clean Rh(111) surface, reaction MoO2Cl2 → MoOCl2* + O* at a full inhibitor layer of (dimethylamino)trimethylsilane (bound by SiMe3(NMe2) → SiC5H14N* + ½ H2; 2.0 per nm²), surface cell area 0.99 nm²; r2SCAN+rVV10 (remark: r2SCAN+rVV10's magnetism here may be an artefact; the inhibitors move aside, over an unknown barrier); Bader charge of the reacting Rh atom at the transition state 0.24 e; Bader charge of the reacting Mo atom at the transition state 1.83 e; Bader charge of the reacting O atom at the transition state -0.88 e